Simulation summary

BEEF-vdW on rev-vdW-DF2 geometries run on bare Ni(111), ordered monolayer of the sulfonic acid C12H26O3S (R-SO3H → RSO3* + ½ H2, R = dodecyl), 4.81 molecules per nm², 1 per cell (remark: not checked against measurements; uncertain by about 0.2 μB) finished: adsorption-induced change in the spin magnetic moment of the ferromagnetic slab = 0.2 μB per molecule